Calculated properties

Formula  Symmetry  Theory  Result
Cs7Au4F  C2/m  r²SCAN  5p-projected electron count per Cs site in the occupied bands 6.0; occupied Cs 5p band centre relative to E_F -10.76 eV; 5d-projected electron count per Au site in the occupied bands 9.9; occupied Au 5d band centre relative to E_F -4.25 eV; 2p-projected electron count per F site in the occupied bands 5.9; occupied F 2p band centre relative to E_F -5.01 eV
Cd2(SO4)(OH)2  P21/c  r²SCAN  4d-projected electron count per Cd site in the occupied bands 9.9; band center ε_4d − E_VBM of occupied Cd states -5.83 eV; 1s-projected electron count per H site in the occupied bands 0.3; band center ε_1s − E_VBM of occupied H states -5.43 eV; 3p-projected electron count per S site in the occupied bands 1.2; band center ε_3p − E_VBM of occupied S states -6.25 eV
C12H8CuN5S2  P-1  r2SCAN+rVV10  3d-projected electron count per Cu site in the occupied bands 9.7; band center ε_3d − E_VBM of occupied Cu states -0.94 eV; 2p-projected electron count per C site in the occupied bands 2.5; band center ε_2p − E_VBM of occupied C states -5.73 eV; 2p-projected electron count per N site in the occupied bands 3.4; band center ε_2p − E_VBM of occupied N states -4.79 eV
C9H13N5O5  P21  r2SCAN+rVV10  2p-projected electron count per C site in the occupied bands 2.4; band center ε_2p − E_VBM of occupied C states -5.78 eV; 1s-projected electron count per H site in the occupied bands 0.6; band center ε_1s − E_VBM of occupied H states -5.97 eV; 2p-projected electron count per O site in the occupied bands 4.6; band center ε_2p − E_VBM of occupied O states -3.95 eV
BaSb(PO4)2  P-3  r²SCAN  5p-projected electron count per Ba site in the occupied bands 6.0; band center ε_5p − E_VBM of occupied Ba states -12.45 eV; 5s-projected electron count per Sb site in the occupied bands 1.3; band center ε_5s − E_VBM of occupied Sb states -7.68 eV; 5p-projected electron count per Sb site in the occupied bands 1.2; band center ε_5p − E_VBM of occupied Sb states -7.92 eV
La3Sb2Se  Immm  r2SCAN+rVV10  5d-projected electron count per La site in the occupied bands 2.0; 4f-projected electron count per La site in the occupied bands 0.2; occupied La 4f band centre relative to E_F -2.03 eV; 5s-projected electron count per Sb site in the occupied bands 1.5; occupied Sb 5s band centre relative to E_F -9.18 eV; 5p-projected electron count per Sb site in the occupied bands 3.7
La2Ni9Al  Cmmm  r²SCAN  5d-projected electron count per La site in the occupied bands 2.5; occupied La 5d band centre relative to E_F -2.82 eV; 4f-projected electron count per La site in the occupied bands 0.3; occupied La 4f band centre relative to E_F -1.81 eV; 3d-projected electron count per Ni site in the occupied bands 8.9; occupied Ni 3d band centre relative to E_F -1.79 eV
Cu5Au2Ga2  P-1  r²SCAN  3d-projected electron count per Cu site in the occupied bands 9.8; occupied Cu 3d band centre relative to E_F -3.16 eV; 5d-projected electron count per Au site in the occupied bands 9.7; occupied Au 5d band centre relative to E_F -5.01 eV; 4s-projected electron count per Ga site in the occupied bands 1.4; occupied Ga 4s band centre relative to E_F -7.04 eV
La2Rh4SbAs3  P-4m2  r²SCAN  4p-projected electron count per As site in the occupied bands 3.4; occupied As 4p band centre relative to E_F -4.20 eV
Sc4Ni2Cu  R-3m  r²SCAN  3d-projected electron count per Sc site in the occupied bands 1.9; occupied Sc 3d band centre relative to E_F -1.79 eV; 3d-projected electron count per Ni site in the occupied bands 8.9; occupied Ni 3d band centre relative to E_F -2.20 eV; 3d-projected electron count per Cu site in the occupied bands 9.7; occupied Cu 3d band centre relative to E_F -3.51 eV
GaCl3  C2/m  r2SCAN+rVV10  4s-projected electron count per Ga site in the occupied bands 0.9; band center ε_4s − E_VBM of occupied Ga states -7.40 eV; 4p-projected electron count per Ga site in the occupied bands 1.5; 3p-projected electron count per Cl site in the occupied bands 5.3; band center ε_3p − E_VBM of occupied Cl states -1.44 eV
Ba2Mg3F10  C2/m  r²SCAN  5p-projected electron count per Ba site in the occupied bands 5.9; band center ε_5p − E_VBM of occupied Ba states -8.45 eV; 2p-projected electron count per F site in the occupied bands 5.8; band center ε_2p − E_VBM of occupied F states -1.35 eV
C34H32N4O8Zn2  P-1  r2SCAN+rVV10  2p-projected electron count per C site in the occupied bands 2.7; band center ε_2p − E_VBM of occupied C states -5.08 eV; 2p-projected electron count per O site in the occupied bands 4.8; band center ε_2p − E_VBM of occupied O states -3.65 eV
Ca2LaZn2Ge2  R-3m  r2SCAN+rVV10  4s-projected electron count per Ge site in the occupied bands 1.6; occupied Ge 4s band centre relative to E_F -8.84 eV; 4p-projected electron count per Ge site in the occupied bands 3.9; occupied Ge 4p band centre relative to E_F -2.55 eV
KZnAuSe2  Cmme  r2SCAN+rVV10  3p-projected electron count per K site in the occupied bands 6.0; band center ε_3p − E_VBM of occupied K states -14.72 eV; 3d-projected electron count per Zn site in the occupied bands 10; band center ε_3d − E_VBM of occupied Zn states -7.13 eV; 5d-projected electron count per Au site in the occupied bands 9.6; band center ε_5d − E_VBM of occupied Au states -3.64 eV
CaAl2SiN4  Pmn21  r²SCAN  3p-projected electron count per Al site in the occupied bands 0.9; band center ε_3p − E_VBM of occupied Al states -3.30 eV; 3p-projected electron count per Si site in the occupied bands 1.1; band center ε_3p − E_VBM of occupied Si states -4.06 eV; 2p-projected electron count per N site in the occupied bands 4.6; band center ε_2p − E_VBM of occupied N states -2.53 eV
CsTe2O6  Fd-3m  r²SCAN  2p-projected electron count per O site in the occupied bands 4.9; occupied O 2p band centre relative to E_F -4.71 eV
Ni2CuAl  I4/mmm  r²SCAN  3d-projected electron count per Ni site in the occupied bands 9.0; occupied Ni 3d band centre relative to E_F -1.91 eV; 3d-projected electron count per Cu site in the occupied bands 9.7; occupied Cu 3d band centre relative to E_F -3.22 eV; 3p-projected electron count per Al site in the occupied bands 2.6; occupied Al 3p band centre relative to E_F -4.12 eV
C12H30Cl3CoN6  R-3  r2SCAN+rVV10  2p-projected electron count per C site in the occupied bands 2.9; band center ε_2p − E_VBM of occupied C states -5.68 eV; 3p-projected electron count per Cl site in the occupied bands 5.7; band center ε_3p − E_VBM of occupied Cl states -0.92 eV
NiIr  C2/m  r²SCAN  3d-projected electron count per Ni site in the occupied bands 8.8; occupied Ni 3d band centre relative to E_F -1.99 eV; 5d-projected electron count per Ir site in the occupied bands 7.9; occupied Ir 5d band centre relative to E_F -4.00 eV
Cs2HfI5Cl  I4mm  r2SCAN+rVV10  5p-projected electron count per Cs site in the occupied bands 6.0; band center ε_5p − E_VBM of occupied Cs states -7.52 eV; 5d-projected electron count per Hf site in the occupied bands 2.6; 5p-projected electron count per I site in the occupied bands 5.4; band center ε_5p − E_VBM of occupied I states -1.51 eV; 3p-projected electron count per Cl site in the occupied bands 5.4
Pd5Cu2Te  I4/mmm  r²SCAN  5p-projected electron count per Te site in the occupied bands 3.9; occupied Te 5p band centre relative to E_F -5.62 eV
Ti3Nb3Ge2Si  P-62m  r²SCAN  4p-projected electron count per Ge site in the occupied bands 3.0; occupied Ge 4p band centre relative to E_F -3.64 eV; 3p-projected electron count per Si site in the occupied bands 3.1; occupied Si 3p band centre relative to E_F -3.53 eV
LiMn(SO4)(OH)  P21/c  r2SCAN+U  2p-projected electron count per O site in the occupied bands 5.0; band center ε_2p − E_VBM of occupied O states -4.53 eV
Sc3GeN  P4/mbm  r²SCAN  2p-projected electron count per N site in the occupied bands 4.2; occupied N 2p band centre relative to E_F -4.63 eV
Ti4NbIr3  Pmmm  r²SCAN  3d-projected electron count per Ti site in the occupied bands 2.8; occupied Ti 3d band centre relative to E_F -2.58 eV; 4d-projected electron count per Nb site in the occupied bands 4.6; occupied Nb 4d band centre relative to E_F -1.76 eV; 5d-projected electron count per Ir site in the occupied bands 8.0; occupied Ir 5d band centre relative to E_F -3.83 eV
Y3Fe2Ge7  Cmmm  r²SCAN  4p-projected electron count per Ge site in the occupied bands 2.8; occupied Ge 4p band centre relative to E_F -3.28 eV
TiPtSi  P21/m  r²SCAN  3d-projected electron count per Ti site in the occupied bands 2.9; occupied Ti 3d band centre relative to E_F -2.16 eV; 5d-projected electron count per Pt site in the occupied bands 8.9; occupied Pt 5d band centre relative to E_F -4.82 eV; 3p-projected electron count per Si site in the occupied bands 3.1; occupied Si 3p band centre relative to E_F -4.33 eV
Ru3Ir  P63/mmc  r²SCAN  4d-projected electron count per Ru site in the occupied bands 7.1; occupied Ru 4d band centre relative to E_F -3.43 eV; 5d-projected electron count per Ir site in the occupied bands 7.8; occupied Ir 5d band centre relative to E_F -4.06 eV
La4ZnN2  Cmcm  r²SCAN  2p-projected electron count per N site in the occupied bands 3.9; occupied N 2p band centre relative to E_F -2.75 eV
CuZnP2O7  P-1  r2SCAN+U  2p-projected electron count per O site in the occupied bands 5.1; band center ε_2p − E_VBM of occupied O states -3.22 eV
Ni2CoTi3(PO4)6  P1  r2SCAN+U  3p-projected electron count per P site in the occupied bands 1.0; band center ε_3p − E_VBM of occupied P states -6.68 eV; 2p-projected electron count per O site in the occupied bands 5.0; band center ε_2p − E_VBM of occupied O states -4.47 eV